Simulation summary

- SrSc2O2(107) surface [I4/mmm, tetragonal]: r²SCAN+rVV10 specific surface energy 0.89 J m⁻²